DFT results

Within r2SCAN+rVV10, the etch step (*O)Si(OH)3 + H2O(g) → *OH + Si(OH)4(g) (H2O breaking the last Si-O back bond, with a neighbouring group of the surface as the proton's relay; once the site has reacted with 2 H2O) on α-cristobalite SiO2(101) with 4.9 single silanols per nm² (1.63 nm² cell) (remark: charges from the smooth valence density) is found to have a net Bader charge on the Si atom involved in the reaction at the transition state of 3.22 e.